{"compound": "Cd2SnZn2Te5", "space_group": "Imm2", "method": "DSH", "theoretical Eg (direct) [eV]": 1.976}
{"compound": "tetragonal Ba2MnO2Cl2", "space_group": "I4/mmm", "method": "r2SCAN+rVV10", "remark": "not the ground state", "net magnetization [μB per atom]": 0.7}
{"compound": "tetragonal Zr3Sc2Zn intermetallic", "space_group": "P4/mmm", "method": "LDA", "E_form [eV per atom]": -0.1}
{"compound": "C40 VSi2", "space_group": "P6222", "method": "r2SCAN", "N(E) within ~0.2 eV of EF [states/eV per atom]": 0.541}
{"compound": "trigonal CaMg2Bi2 intermetallic", "space_group": "P-3m1", "system": "(0001)-plane biaxial strain: -1.5%", "method": "PBEsol+D3", "theoretical bandgap energy [eV]": 0.7}
{"compound": "LuAu2In2", "space_group": "I4/mmm", "system": "on the lattice of LaAu2In2", "method": "PBEsol", "product of resistivity and electron mean free path along the c direction [10⁻¹⁶ Ω m²]": 13.43}
{"compound": "monoclinic scandium indium gallium nitride (Sc3In3Ga2N8)", "space_group": "P2/m", "system": "+2.4% biaxial strain parallel to (010), zero out-of-plane strain", "method": "r2SCAN", "min. optical phonon freq. at Γ (imag. as negative) [1/cm]": -93.34, "average high-frequency dielectric constant": 8.896, "long-wavelength refractive index n∞ averaged over polarisation directions": 2.982}
{"compound": "monoclinic gold aluminum sulfide (AuAlS2)", "space_group": "C2/c", "system": "(001)-plane biaxial strain: +0.75%", "method": "PBEsol+D3", "theoretical bandgap energy [eV]": 0.6}